First-principles data

Compound; Space group; Case; Functional; Remark; Result
Ba2Ge2NiP5; P-1, triclinic; -; r2SCAN; -; magnetic moment 0.0 μB/atom
IrSi4Zr4; C2/m, monoclinic; compare: mixture; RPBE; -; "volume V from the Hammer–Hansen–Nørskov functional (RPBE) 17.55 Å3/atom; ΔEf (RPBE) -0.976 eV/atom"
Ga3Mg4Mn3; Pmna, orthorhombic; -; r2SCAN; -; average volume per atom 18 Å3/atom
Ba3Cu2Se4Sr; P1, triclinic; -; r2SCAN; -; average volume per atom 31 Å3/atom
CaMnO6YZr; Cc, monoclinic; (110) facet; r2SCAN; -; surface energy 1.1 J m-2
Fe2Rh; P-3m1; -; r2SCAN; -; average volume per atom 13 Å3/atom
WRe3C2; P63/mmc; -; r2SCAN; -; "mass density 18.10 g/cc; cohesive energy (E_coh) 7.70 eV/atom; electronic DOS g(EF) 0.307 per eV per atom"
AsBrHg2; I-42d, tetragonal; -; r2SCAN+rVV10; -; average volume per atom 32 Å3/atom
NdO6RbTa2; P1, triclinic; -; r2SCAN; -; average volume per atom 15 Å3/atom
Be2CoMnNi3Si; P4/nmm, tetragonal; -; r2SCAN; -; "mass density 6.98 g/cc; energy relative to competing phases 45 meV per atom; cohesive energy (E_coh) 4.71 eV/atom; electronic DOS g(EF) 0.41 per eV per atom"
CuNi2Pd3; C2/m, monoclinic; -; PBEsol+DMFT at 600 K with a fixed double counting; -; DMFT magnetic-ion character of the band-edge states (lesser of the two edge values, 0 if there is no gap or a broad band defines it) 0.00 %
CCoLu; P4/mmm, tetragonal; (110) facet; r2SCAN; -; surface energy 1.4 J m-2
Nb2O5V; Pca21, orthorhombic; -; r2SCAN+U; -; "mass density 5.72 g/cc; energy relative to competing phases -9 meV per atom"
CsEuF7Sc; Cmcm, orthorhombic; -; r2SCAN+rVV10; the magnetic order is undecided; magnetic moment 0.6 μB/atom
Co3Mo4Si5; Amm2, orthorhombic; -; r2SCAN; -; "shear modulus 139 GPa; E 355 GPa"
Fe(OH)3·H2O; R3, rhombohedral; -; r2SCAN+U+rVV10; -; "mass density 2.49 g/cc; energy relative to competing phases 66 meV per atom"